CuAu-ordered GaAlN2 (P-4m2), Mg on Al's site, in the growth that favours it most by r2SCAN with HSE06 band edges (remark: further charges may be stable) => defect formation energy ΔH_D,q (q = 0, E_F = E_V) 2.21 eV, defect formation energy ΔH_D,q (q = -1, E_F = E_V) 3.01 eV
GeAsSe (Pnna), O on Se's site, in the growth that favours it most by r2SCAN+rVV10 with HSE06 band edges (remark: further charges may be stable) => defect formation energy ΔH_D,q (q = 0, E_F = E_V) 0.71 eV, defect formation energy ΔH_D,q (q = -2, E_F = E_V) 5.03 eV